| Formula | Space group | Theory | Remark | Enthalpy of mixing ΔH_mix from the F222 end members In2AlAsSb2 and Ga2AlAsSb2 [meV atom⁻¹] |
|---|---|---|---|---|
| InGa3Al2As2Sb4 | C2 | LDA | doubtful: it includes the strain energy of another functional's geometry | 4.035 |
| In3GaAl2As2Sb4 | C2 | r2SCAN | doubtful: the cell and its end members may not have kept one structure | 3.456 |